Simulation summary

Experiment gives PbTe (Fm-3m) a refractive index of 5.48 (at 18520 nm). PbTe in P6₃/mmc, hexagonal was studied in WC, where its reflectance at 589 nm equals 62.87 %, its refractive index at 589 nm equals 4.688, its extinction coefficient at 589 nm equals 4.260, its refractive index at 193 nm equals 0.522 and its extinction coefficient at 193 nm equals 1.743.

PtRu₄V₅ in P4/mmm, tetragonal was studied in BEEF-vdW, where its reflectance at 589 nm equals 61.70 %, its refractive index at 589 nm equals 4.651, its extinction coefficient at 589 nm equals 4.079, its refractive index at 193 nm equals 0.860 and its extinction coefficient at 193 nm equals 2.548.

Within r2SCAN, AsGaIn₂P₂ in Immm, orthorhombic is found to have a reflectance at 589 nm of 51.00 %, a refractive index at 589 nm of 4.870, an extinction coefficient at 589 nm of 2.302, a refractive index at 193 nm of 1.036 and an extinction coefficient at 193 nm of 1.835.

N₃Ti₄ in I4/mmm, tetragonal (5 GPa) was studied in r2SCAN, where its reflectance at 589 nm equals 56.27 %, its refractive index at 589 nm equals 2.539, its extinction coefficient at 589 nm equals 3.271, its refractive index at 193 nm equals 2.035 and its extinction coefficient at 193 nm equals 1.712.